DFT results

At the r2SCAN+rVV10 level, KCaI3 (Cmcm) shows a density of 3.88 g/cm³, an energy above competing phases of -10 meV/atom and a cohesive energy of 3.30 eV/atom. When it is measured, the density is 3.81 g/cm³.
At the r2SCAN+rVV10 level, beryllium dihydroxide (001) (C2, No. 5) shows a surface energy of 0.2 J/m2.
At the r2SCAN+rVV10 level, NaCl-type scandium monoantimonide shows a density of 5.50 g/cm³, a cohesive energy of 4.64 eV/atom and a states at Fermi level of 0.15 per eV per atom. In experiments on ScSb (Fm-3m), the cohesive energy is 774 kJ/mol (heats of formation).
According to r²SCAN, interstitial H in Pr6Pd13Cd4 (Im-3m) (remark: 4f moments left out) has a binding energy of one added H atom of 0.29 eV, a volume that one added H atom takes up of 2.2 Å³ and a change of the cell's net moment with one H atom added of 0.00 μB.
According to HSE06, Zn4KP3 (R-3m, No. 166) has a computed least direct gap of 1.41 eV.
At the HSE06 level, Mg6MoH12 (R-3) shows a computed band gap of 1.9 eV.
At the r²SCAN level, Si: the Si(001) surface with 1 Al and 3 N added, structure 9f3c71 shows an energy from the start of -5.10 eV.
At the r²SCAN level, tin monophosphide (110) (I4mm, No. 107) shows a surface energy of 0.5 J/m2.
According to r2SCAN+D4, HfLu2O4I2 (001) (I4/mmm, No. 139) has an ionization energy of 6.1 eV.
At the r²SCAN level, PtAc2 (Pnma, No. 62) shows a volume of 36 Å³/atom.
At the r²SCAN level, LaPb4CsF12 (Cmmm, No. 65) shows a volume of 18 Å³/atom.
At the r²SCAN level, Sr4MgRe2O12 (P-1) shows a density of 6.24 g/cm³, an energy above competing phases of 46 meV/atom and a cohesive energy of 5.67 eV/atom.
According to r²SCAN, the (001) surface of LaRuSb (P4/nmm) has a surface energy of 0.4 J/m2.
At the r²SCAN level, Zn3Sr4F14 (P-62m, No. 189) shows a density of 4.79 g/cm³, an energy above competing phases of 6 meV/atom and a cohesive energy of 4.67 eV/atom.
At the r²SCAN level, MgIrP (Pnma) shows a density of 9.26 g/cm³, an energy above competing phases of 22 meV/atom, a cohesive energy of 4.77 eV/atom and a states at Fermi level of 0.25 per eV per atom.
According to r2SCAN+rVV10, TiSi2O6 (C2/c, No. 15) has a net magnetic moment of 0.0 μB/atom.